First-principles data

fluorinated α-Al2O3(0001), with 10.2 F per nm², ligand transfer F* + GaCl3 → Cl* + GaFCl2, which hands Cl to a top Al atom (originally bonded to 2 O and 2 F), 1.37 nm² cell
functional: r²SCAN+rVV10
remark: the starting site has a lower form
Cl-Al separation at the saddle point (bond formed in the reaction): 2.16 angstrom
Ga-F separation at the saddle point (bond formed in the reaction): 1.88 angstrom
Ga-Cl separation at the saddle point (bond broken in the reaction): 2.79 angstrom
F-Al separation at the saddle point (bond broken in the reaction): 1.86 angstrom
ν_imag of the transition state (lower bound): 76 cm^-1